* Ta5Ga3B (No. 193): r²SCAN states at the Fermi level 0.24 per eV per atom